Calculated properties

Task: estimate the r2SCAN+rVV10 on rev-vdW-DF2 geometries result for an ordered monolayer of the alkyne C14H26 (R-C≡CH → RCC* + ½ H2, R = dodecyl) on bare Au(111) (4.58 molecules per nm², 1 per cell) (remark: not checked against measurements; without the herringbone reconstruction).
Answer: energy of reaction per attached molecule starting from the unfunctionalised substrate and the gas (negative if downhill) -0.83 eV and substrate workfunction (WF) before SAM deposition 5.25 eV

Task: estimate the PBEsol result for Co (space group P63/mmc) (in biaxial tension in (10-10), equal strains in the plane, free along its normal).
Answer: minimum acoustic tensor eigenvalue ρv² under 6% biaxial strain 40.2 GPa

Q: What does ωB97M-V/C-PCM//B3LYP-D4 with no outer waters give for the solution-phase reaction C$_{6}$H$_{6}$O + [Ge(OH)$_{6}$]²⁻ → H$_{2}$O + [Ge(C$_{6}$H$_{5}$O)(OH)$_{5}$]²⁻ (solvent: water) (ligand, in any protonation state: phenolate) (remark: not checked against measurements, and ωB97M-V/SMD's mean absolute error on binding constants is 9.3 log units)?
A: The decadic logarithm of K$_{eq}$ at 25 °C is 1.2.

Task: estimate the HSE06 on r2SCAN+rVV10 geometries result for polar Pca2₁ ZrO$_{2}$ containing La on 6.25% of cation sites together with compensating O-site vacancies on 1.56% of O sites (film orientation (111), biaxial strain +2%, one Zr$_{30}$La$_{2}$O$_{63}$ SQS, switching path: uniform, via Pbcm, oxygen through the cation planes) (remark: not checked against measurements).
Answer: energy barrier for polarization reversal 162.1 meV per formula unit

Task: estimate the rev-vdW-DF2//r2SCAN+rVV10 result for the ligand transfer O* + SOF2 → O-SOF* + F*, which hands F to a top Si atom (originally bonded to 4 O) on amorphous SiO$_{2}$ containing 1.4 free OH per nm² (1.45 nm² supercell) (remark: not checked against measurements; one patch of a glass that a learned potential made; the site is in a strained three-membered ring; the surface is metastable, as it has a lower form).
Answer: reaction barrier with respect to the adsorbed reactant 1.19 eV, E$_{TS}$ relative to the separated reactants 0.79 eV, transition-state energy relative to the final state, E$_{TS}$ − E$_{FS}$ 2.42 eV and overall barrier height, max(E$_{j}$ − E$_{i}$) for state j after state i 1.19 eV

Q: What does r2SCAN+rVV10//rev-vdW-DF2 give for the reaction SiH3CH3* → CH3* + SiH3* on Si-terminated PtSi(011) (axes b < a < c) precovered with 17.7 Pt per nm² (supercell area of 1.58 nm²) (remark: the same calculation in rev-vdW-DF2 missed its lab check on clean surfaces' barriers; a bond is so stretched that an adsorbate may be little more than its pieces; only an estimate, as no saddle converged)?
A: The transition-state energy relative to the separately adsorbed products is 1.92 eV.

Q: What does r2SCAN+rVV10 give for the etch step O2(g) → 2 O (each on 2 C) (O2 breaking its O-O bond) on free sheet of graphene (1.30 nm² supercell)?
A: The zero-point energy contribution to the activation energy from the adsorbed state is 0.00 eV, the ΔZPE‡ (separated reactants → TS) is 0.01 eV, the ZPE correction to E$_{ads}$ before reaction is 0.01 eV and the zero-point energy correction to the reaction energy, from separated reactants to product is 0.07 eV.

Q: What does r2SCAN give for substitutional P on the Si site with added H near the SiO$_{2}$/Si(001) interface (distance from interface 1 into the Si: 7.8 Å) (remark: one site in one model; the passivant doesn't stay bonded at the defect; the same calculation in HSE06 missed its lab check)?
A: The E$_{t}$ − E$_{v}$ (+2/0), Si is 0.05 eV.